DFT results

[r2SCAN] amorphous Ga-Zn-O with Ga:Zn = 1:5, O atom (bonded to 4 Zn; 2.80 Å from the defect) at interstitial H (charge +1; as a hydroxyl; nearest metals Zn at 2.4 Å, Zn at 2.5 Å, Zn at 2.6 Å, Zn at 2.8 Å and Zn at 2.8 Å) (remark: not checked against measurements; a learned potential made the glass; without the cell's charged background, about 0.2 eV higher per unit of positive charge; with the core hole its sign may differ): initial-state O 1s binding-energy shift (relative to its element's mean in the defect-free film) = -0.50 eV, initial-state O 1s binding-energy shift (relative to the same atom without the defect) = 0.43 eV
[r2SCAN] amorphous Ga-Zn-O with Ga:Zn = 5:1, O atom (neighbours Ga at 1.80 Å (which has 4 O), Ga at 1.80 Å (4 O); 2.58 Å from the defect) at an O vacancy with one H 2.9 Å away (charge -1; as H on metal; the missing O was bonded to 3 Ga; the metals nearest to the vacant site are Ga at 1.5 Å, Ga at 1.6 Å, Ga at 2.1 Å, Ga at 3.1 Å and Ga at 3.5 Å) (remark: not checked against measurements; a learned potential made the glass; metals trap two of the electrons; without the cell's charged background, about 0.2 eV higher per unit of positive charge; with the core hole its sign may differ): initial-state O 1s binding-energy shift (relative to its element's mean in the defect-free film) = -0.61 eV, initial-state O 1s binding-energy shift (relative to the same atom without the defect) = -0.97 eV
[r2SCAN] amorphous In-Ga-Zn-O (In:Ga:Zn = 1:1:2), O atom (bonded to 1 Ga and 2 Zn; 3.42 Å from the defect) at an O vacancy holding one H (charge -1; as H on metal; the missing O was bonded to 1 In, 1 Ga and 2 Zn; nearest metals In at 2.0 Å, Zn at 2.0 Å, Zn at 2.1 Å, Ga at 2.2 Å and Zn at 3.4 Å) (remark: not checked against measurements; a learned potential made the glass; metals trap two of the electrons, and in HSE06 such forms are almost never as stable as charge +1; without the cell's charged background, about 0.2 eV higher per unit of positive charge; with the core hole its sign may differ): initial-state O 1s binding-energy shift (relative to its element's mean in the defect-free film) = -0.27 eV, initial-state O 1s binding-energy shift (relative to the same atom without the defect) = -0.03 eV
[r2SCAN] amorphous In-Zn oxide (In:Zn = 1:2), O atom (bonded to 1 In and 3 Zn; 3.41 Å from the defect) at an O vacancy holding one H (charge +1; as H on metal; the missing O was bonded to 2 In and 1 Zn; nearest metals Zn at 1.8 Å, In at 2.0 Å, In at 2.3 Å, In at 3.2 Å and Zn at 3.5 Å) (remark: not checked against measurements; a learned potential made the glass; without the cell's charged background, about 0.2 eV higher per unit of positive charge; with the core hole its sign may differ): initial-state O 1s binding-energy shift (relative to its element's mean in the defect-free film) = 0.38 eV, initial-state O 1s binding-energy shift (relative to the same atom without the defect) = -0.04 eV
[r2SCAN] amorphous In-Ga-Zn-O (In:Ga:Zn = 2:1:1), O atom (bonded to 1 In, 2 Ga and 1 Zn; 2.86 Å from the defect) at interstitial H (charge -1; as a hydroxyl; nearest metals Zn at 2.6 Å, Ga at 2.7 Å, In at 2.7 Å, In at 2.7 Å and Zn at 3.1 Å) (remark: not checked against measurements; a learned potential made the glass; it may ionize in a larger cell; metals trap two of the electrons, and in HSE06 such forms are almost never as stable as charge +1; without the cell's charged background, about 0.2 eV higher per unit of positive charge; with the core hole its sign may differ): initial-state O 1s binding-energy shift (relative to its element's mean in the defect-free film) = 0.15 eV, initial-state O 1s binding-energy shift (relative to the same atom without the defect) = 0.10 eV
[r2SCAN] amorphous In-Ga oxide (In:Ga = 2:1), O atom (bonded to 2 In and 2 Ga; 2.93 Å from the defect) at an O vacancy holding two H (charge +2; as one H on metal and a hydroxyl; the missing O was bonded to 2 In and 2 Ga; nearest metals Ga at 1.9 Å, In at 2.2 Å, In at 2.3 Å, Ga at 3.3 Å and Ga at 3.5 Å) (remark: not checked against measurements; a learned potential made the glass; without the cell's charged background, about 0.2 eV higher per unit of positive charge; with the core hole its sign may differ): initial-state O 1s binding-energy shift (relative to its element's mean in the defect-free film) = 0.79 eV, initial-state O 1s binding-energy shift (relative to the same atom without the defect) = 0.01 eV
[r2SCAN] amorphous Ga-Zn-O with Ga:Zn = 1:2, O atom (bonded to 4 Zn; 3.59 Å from the defect) at interstitial H (charge +1; as a hydroxyl; nearest metals Zn at 2.5 Å, Ga at 2.5 Å, Zn at 2.6 Å, Zn at 2.9 Å and Zn at 3.1 Å) (remark: not checked against measurements; a learned potential made the glass; without the cell's charged background, about 0.2 eV higher per unit of positive charge; with the core hole its sign may differ): initial-state O 1s binding-energy shift (relative to its element's mean in the defect-free film) = -0.39 eV, initial-state O 1s binding-energy shift (relative to the same atom without the defect) = 0.20 eV
[r2SCAN] amorphous In-Ga-Zn oxide (In:Ga:Zn = 3:2:1), O atom (bonded to 2 Ga and 1 Zn; 2.86 Å from the defect) at an O vacancy with one H 2.9 Å away (charge -1; as H on metal; the missing O was bonded to 1 In, 1 Ga and 2 Zn; the metals nearest to the vacant site are Ga at 1.7 Å, In at 1.9 Å, Zn at 2.2 Å, Zn at 2.3 Å and In at 3.6 Å) (remark: not checked against measurements; a learned potential made the glass; it may ionize in a larger cell; metals trap two of the electrons, and in HSE06 such forms are almost never as stable as charge +1; without the cell's charged background, about 0.2 eV higher per unit of positive charge; with the core hole its sign may differ): initial-state O 1s binding-energy shift (relative to its element's mean in the defect-free film) = 0.20 eV, initial-state O 1s binding-energy shift (relative to the same atom without the defect) = -0.10 eV